First-principles data

reaction W(C2H5)Cl5* + H* → WCl5* + C2H6* on the W(110) surface by harmonic transition-state theory on RPBE//rev-vdW-DF2 (remark: only an estimate, as no saddle converged) → base-10 logarithm of the per-site forward rate constant in s⁻¹ at 200 °C and unit coverages 6.0, base-10 logarithm of the per-site forward rate constant in s⁻¹ at 300 °C and unit coverages 7.0, base-10 logarithm of the per-site forward rate constant in s⁻¹ at 400 °C and unit coverages 7.7, log10 of the backward rate constant in site⁻¹ s⁻¹ at 300 °C and unit coverages -15.3
gas-phase dissociation Fe(C6H6)(C4H6)⁺ → Fe(C6H6) + 1,3-C4H6⁺, ligand: butadiene by ωB97M-V//ωB97X-D3(BJ) (remark: not checked against measurements; the double hybrid and the other functionals disagree; spin-contaminated) → dissociation energy at 0 K 5.19 eV
gaseous GeCl3(O2CH), name: trichloro(formato)germane by binary-encounter-Bethe (BEB) theory on G0W0 levels//ωB97X-D3(BJ) (remark: not checked against measurements) → incident electron energy at maximum ionization cross section 77 eV
NH3 attack on a MoO2(OH)-OMoO2OH cluster representing MoO3 with Mo–O bond rupture in aqueous medium, 3 additional explicit H₂O, etchant at 1 mol L⁻¹, path starting with binding of the new group at the metal center by ωB97M-V/C-PCM//B3LYP-D4 (remark: this method missed its lab check; B3LYP-D4 and ωB97M-V disagree, so the saddle may be misplaced; the metal has fewer neighbors than in many solids, so may react far more easily than its film; the metal may hold too few waters; ωB97M-V's barriers on metals are below measured ones; forms with a further bridge, which can be much lower, were left out) → ΔG‡(25 °C, largest rise from reactants or any earlier minimum) 55.4 kJ mol⁻¹, base-10 logarithm of the per-bond Eyring rate in s⁻¹ at 25 °C and an etchant concentration of 1 mol L⁻¹ 3.1
bare Pt(111) slab, surface Pt atom (bonded to 9 Pt, and to Cl of the adsorbate; level with the adsorbate-free surface's top heavy atom; one of 6 alike) beside reacted Cl2 (split into 2 × Cl (on Pt)), surface coverage 0.94 nm⁻² by r²SCAN on r²SCAN+rVV10 geometries (remark: other products may be lower) → atoms-in-molecules (AIM) charge on Pt in the ground state 0.06 e, Bader charge on Pt in the core-hole state, including the charge of the hole 0.10 e
AlN, complex formed by oxygen on the nitrogen site and scandium on the aluminum site, charge -1, atom: Sc with 3 N at 2.06 to 2.21 Å and 1 O at 2.08 Å, part of the defect by HSE06 ΔSCF on r²SCAN geometries (remark: such values missed their lab check, which had only other elements) → Sc 2p binding energy minus that of scandium substituting for aluminum in charge state 0 -1.63 eV
a single Zn adatom at an A step (with a square microfacet) of Hf(0001) by transition-state theory on PBEsol (remark: the same calculation in r2SCAN+rVV10 missed its lab check on barriers) → step-down hop rate per path at 25 °C 2000 s⁻¹, step-down hop rate per path at 100 °C 130000 s⁻¹, step-down hop rate per path at 250 °C 1.6e+07 s⁻¹, step-down hop rate per path at 400 °C 2.2e+08 s⁻¹
the aqueous cleavage of the Si-N bond of Si(OSiH3)2(NH2)-NHSiH3 (a cluster model of silicon oxynitride) by OH⁻ with N(CH3)4⁺, 3 further explicit waters, etchant at 1 mol/L, its parts already together, associative path by PBE0-D3(BJ)/SMD//B3LYP-D4 (remark: this method missed its lab check) → Gibbs free energy of the reactant complex relative to the separated reactants at 25 °C 26.8 kJ mol⁻¹, free energy of the Si–O bond-forming transition state TS1 relative to the isolated reactants at 25 °C 46.4 kJ mol⁻¹, free energy ΔG of the reaction intermediate referenced to infinitely separated reactants (adduct, 25 °C) 3.3 kJ mol⁻¹, ΔG(separated reactants → TS2) for Si–N bond cleavage with 2 transfers of H at 25 °C 30.0 kJ mol⁻¹, G(product complex) − G(separated reactants) at 25 °C -37.7 kJ mol⁻¹
interstitial-type O defect near the boundary of non-crystalline Al2O3 on non-crystalline InGaZn4O7, 4.4 Å from interface 1 in a-Al2O3, bonded to 3 Al for q = +2 and to 4 Al for q = -2 by hybrid DFT (HSE06) (remark: one site in one model; the defect moves or rebonds away from this site; its depth differs with its charge) → total spin moment in charge state +1 1 Bohr magnetons, shortest bond length of the O atom, to Al, charge state +1 1.789 Å, IAO charge of the O atom, charge state +1 -0.91 e, largest Hirshfeld atomic magnetic moment, on O, in charge state +1 0.53 Bohr magnetons
ordered Hf0.5Zr0.5O2 (Pc), strontium on the hafnium site, polar orthorhombic phase, Hf and Zr in alternate (001) planes, charge -1, spin 1/2, about C1 symmetry, nucleus: O with 2 Hf at 2.04 to 2.14 Å and 1 Zr at 2.16 Å, 4.56 Å from the atom with the most spin by DD-PBE0 on HSE06 geometries (remark: this charge is never the stable one) → ¹⁷O Fermi contact term -2.58 MHz, ¹⁷O dipolar hyperfine coupling T (A∥ = a_iso + 2T) -2.98 MHz, ¹⁷O NQCC 1.49 MHz, ∫(ρ↑ − ρ↓) dV over the atom's Voronoi cell 0.017 electrons
amorphous In-Zn-O with In:Zn = 2:1, In atom (with a share of the trapped electrons; neighbours O at 2.08, 2.26, 2.26, 2.35 and 2.49 Å; nearest metal In at 3.02 Å; 2.81 Å from the defect) at interstitial H (charge -1; as a hydroxyl; nearest metals In at 2.6 Å, In at 2.8 Å, In at 2.8 Å, In at 2.8 Å and In at 3.2 Å) by DFT (r2SCAN) (remark: not checked against measurements; a learned potential made the glass; it may ionize in a larger cell; metals trap two of the electrons, and in HSE06 such forms are almost never as stable as charge +1; includes a lasting rearrangement of the glass; without the cell's charged background, about 0.2 eV higher per unit of positive charge; with the core hole its sign may differ) → initial-state ΔBE(In 1s) vs. the In mean in the defect-free film 0.17 eV, In 1s binding energy shift in the initial-state approximation, relative to the same atom without the defect 0.06 eV
gaseous Zr(OMe)4(SMe2), name: (dimethyl sulfide)tetramethoxozirconium by binary-encounter-Bethe (BEB) theory on G0W0 levels//ωB97X-D3(BJ) (remark: not checked against measurements) → total cross section for ionization by electron impact at 70 eV 35.5 Å², total cross section for ionization by electron impact at 100 eV 34.8 Å², total cross section for ionization by electron impact at 200 eV 28.0 Å², total cross section for ionization by electron impact at 500 eV 16.6 Å², total cross section for ionization by electron impact at 1000 eV 10.1 Å²
threefold-coordinated (sp²) amorphous BN, reaction B-N + HBr → B-Br + H-N of one molecule with one B-N bond, typical-bond average, N = 3 by rev-vdW-DF2 on r²SCAN+rVV10 geometries (remark: the same calculation in r2SCAN+rVV10 missed its lab check on reaction energies; the glass is a bond-switching model; many such bonds gave no path; at some sites the attacked bond doesn't fully break) → reaction energy relative to the gas-phase molecule and the pristine glass (negative = exothermic) 1.32 eV
α-Al2O3, complex formed by zirconium on the aluminum site and zirconium on the aluminum site, charge +1, spin 1/2, about D3 symmetry, nucleus: Al with 6 O at 1.84 to 1.97 Å, 3.27 Å from the atom with the most spin, mean of 6 alike by PBEsol on HSE06 geometries (remark: the isotropic part lacks core polarization) → ²⁷Al Fermi contact coupling A_iso 0.73 MHz, ²⁷Al dipolar hyperfine coupling b (A∥ = a_iso + 2b) 0.29 MHz
Zr substituting for one Ru atom at a depth of 4.4 Å in Ru(10-11) by BEEF-vdW on rescaled rev-vdW-DF2 geometries (remark: the same calculation in rev-vdW-DF2 missed its lab check on pure metals) → ΔE_sub (Zr from Zr(s), Ru to Ru(s)) -0.50 eV
elementary step SiHCl3* → SiHCl2* + Cl* over Co/Si-terminated CoSi(100) with 20.5 Co adatoms per nm², A = 1.17 nm² by harmonic transition-state theory on RPBE//rev-vdW-DF2 (remark: further bonds break past the saddle) → log10 of the reaction probability per gas-surface collision at 300 °C -11.9
B-Nb2O5, yttrium on the niobium site, at the chemical-potential limit giving the lowest formation energy, Δμ(Y) = -9.03 eV, Δμ(Nb) = -7.36 eV (elemental references) by r²SCAN with HSE06 band edges (remark: not checked against measurements) → defect formation energy ΔHD,q (q = 0, EF = EV) 3.75 eV
amorphous Ga2O3, O atom (bonded to 4 Ga at 1.84 to 2.10 Å), pristine, quenched model 6 by LAK on r²SCAN geometries (remark: such values missed their lab check; a learned potential made the glass) → ¹⁷O quadrupole coupling C_Q (eQV_zz/h) -2.73 MHz
a shorted capacitor of polar (Pca21) Hf0.5Zr0.5O2 (001) between O-ended RuO2(100) electrodes, 8 cation planes thick, ordered alloy, rutile RuO2 strained to fit the film, abrupt single-domain model, polarization counted from cubic fluorite, with 1 O added for each outermost cation at its top interface, polarized toward the top interface by r²SCAN+rVV10 (remark: not checked against measurements) → perpendicular strain ε⊥ at the centre of the film, measured from bulk with the same in-plane lattice -0.9 %, average out-of-plane polar displacement of cations relative to anions in the bulk 0.29 Å
an O vacancy with added H near the interface of amorphous Al2O3 on amorphous SiO2, 2.1 Å into the amorphous Al2O3 from interface 1 by TASK (remark: one site in one model; the passivant doesn't stay bonded at the defect; an unsure charge correction; its depth differs with its charge; the same calculation in HSE06 missed its lab check) → thermodynamic transition level ε(+3/+1) relative to the valence band maximum of amorphous Al2O3 1.36 eV
Ba-doped, O-deficient tetragonal HfO2 (P42/nmc) with Ba on 6.25% of cation sites and compensating vacancies on 3.12% of O sites, film constrained in plane to the (111) net of the polar phase, biaxially strained by +2%, own lowest-energy orientation, alloy modeled by one Hf30Ba2O62 SQS by r²SCAN+rVV10 (remark: the tetragonal cell is distorted, and is tetragonal only on average) → effective coordination number of barium 7.3, mean Ba bond length 2.626 Å, effective coordination number of hafnium 6.4, mean Hf bond length 2.132 Å, effective coordination number of oxygen 3.2, mean O bond length 2.138 Å
electrically neutral 180° domain boundary in monolayer PbGeS2 (SnS type) whose upper half holds Ge and S and lower half Pb and S, wall initially centred on an upper-metal row, two walls per 10-cell supercell by r²SCAN+rVV10 (remark: not checked against measurements; the wall may be at a saddle, and functionals differ widely) → σDW (negative if stripe domains are more stable) 86.39 meV/Å, domain-wall width from the steepest row-to-row gradient 6.3 Å, ratio of the peak polar displacement between domain walls to that of the monodomain layer 1.15
amorphous Ga-Zn-O with Ga:Zn = 1:5, Zn atom (bonded to 5 O at 1.93 to 2.49 Å), pristine, quenched model 7 by LAK on r²SCAN geometries (remark: such values missed their lab check; a learned potential made the glass) → zinc-67 quadrupolar coupling C_Q -29.6 MHz
amorphous Ta2O5 surface at a coverage of 4.7 OH per nm², surface O atom (bonded to 2 Ta, and to Hf of the adsorbate; 1.7 Å below the adsorbate-free surface's top heavy atom) beside the adsorbed product of the step O-Hf(NEtMe)3* + H2O → O-Hf(NEtMe)2(OH)* + HNEtMe (earlier: Hf(NEtMe)4 binds at O-H and loses NEtMe as HNEtMe), surface coverage 0.79 nm⁻² by PBEsol ΔSCF on r²SCAN+rVV10 geometries (remark: its lab check passed, but had no case like this; one small patch, and a learned potential made the glass; the surface is metastable, as it has a lower form; the product may have lower forms) → binding energy Eb of the oxygen 1s level with respect to the vacuum level of the surface without adsorbates (calibrated to one measured line) 535.20 eV, ΔBE(O 1s) vs. the substrate peak -0.14 eV
(2×2)-O_fcc/Ir(111) at θ_O = 0.25, surface Ir atom (bonded to O and 9 Ir, and to Ga of the adsorbate; 1.2 Å below the adsorbate-free surface's top heavy atom; one of 2 alike) beside reacted GaCl3 (split into Cl2Ga (on Ir) and Cl (on Ir)), surface coverage 0.98 nm⁻² by RPBE ΔSCF on r²SCAN+rVV10 geometries (remark: its lab check passed, but had no case like this; other products may be lower) → EB(Ir 4f7/2) (EF = 0, calibrated to one experimental line) 60.65 eV, ΔBE(Ir 4f7/2) vs. the substrate peak -0.15 eV
bilayer of GaSe-type In2SeTe (Te-In-In-Se from the bottom) on GaSe-type In2SeTe (Se-In-In-Te from the bottom) midway between AbbA BaaB and AbbA CbbC stacking, stacking notation starts at the bottom, capitals mark anions by DFT-LDA (remark: not checked against measurements) → ΔE relative to AbbA BaaB stacking 28.04 meV per unit cell, vertical distance between the nearest atomic planes of adjacent layers 3.316 Å
monoclinic ZrO2 (P21/c), C on O's site next to Ga on Zr's site, charge 0, spin 1/2, on the O site with 3 Zr at a mean 2.09 Å, about C1 symmetry, nucleus: O with 4 Zr at 2.13 to 2.36 Å, 2.81 Å from the atom with the most spin by hybrid DFT (HSE06) (remark: this charge is never the stable one) → site-projected net spin of p character (PAW sphere) 0.011 electrons
tetragonal Pt2Si (I4/mmm), fully relaxed (011)[100] shear deformation by DFT (PBEsol) → τ_true(γ = 1.4%) 1.56 GPa, τ_true(γ = 3.5%) 3.87 GPa, τ_true(γ = 5.2%) 5.81 GPa, τ_true(γ = 6.1%) 6.76 GPa, τ_true(γ = 7%) 7.71 GPa, τ_true(γ = 7.9%) 8.53 GPa
amorphous In2O3, O atom (bonded to 4 In; 3.16 Å from the defect) at an O vacancy holding one H (charge +1; as H on metal; the missing O was bonded to 4 In; nearest metals In at 1.9 Å, In at 2.2 Å, In at 2.2 Å, In at 2.7 Å and In at 3.4 Å) by DFT (r2SCAN) (remark: such values missed their lab check; a learned potential made the glass) → ¹⁷O quadrupole coupling C_Q (eQV_zz/h) 2.40 MHz, asymmetry parameter η of the electric field gradient tensor 0.59
Q³ α-cristobalite SiO2(101) surface (4.9 SiOH nm⁻²), band of the bend of OH bonded to Si (mixed with the Si-O stretch of OH bonded to Si; motion of the slab's own bonds; the higher in wavenumber of 2 such; one mode per cell) at the reacting site before the step O-MoOCl3* + NH3 → O-MoOCl2(NH2)* + HCl (earlier: MoOCl4 binds at O-H and loses Cl as HCl), simulation cell of 1.6 nm² by DFT (PBEsol) (remark: not checked against measurements; rough, from few k-points) → IR intensity per cell summed over both in-plane directions 37 km/mol
non-crystalline In–Ga–Zn oxide with [In]:[Ga]:[Zn] = 3:1:1, O atom (bonded to 2 In, 1 Ga and 1 Zn; 2.88 Å from the defect) at an O vacancy (charge +2; the missing O was bonded to 3 In and 1 Zn; nearest metals Zn at 2.1 Å, In at 2.3 Å, In at 2.4 Å, In at 2.6 Å and Ga at 3.8 Å) by LAK on r²SCAN geometries (remark: such values missed their lab check; a learned potential made the glass) → ¹⁷O quadrupole coupling C_Q (eQV_zz/h) 3.14 MHz
an O vacancy with added H near the interface of amorphous HfO2 on amorphous Al2O3, 0.1 Å into the amorphous Al2O3 from interface 1 by HISS (remark: one site in one model; a lower structure may be missing; the passivant doesn't stay bonded at the defect; not checked against measurements) → binding energy with respect to atomic H (positive = exothermic binding), q = +2 → +2 0.64 eV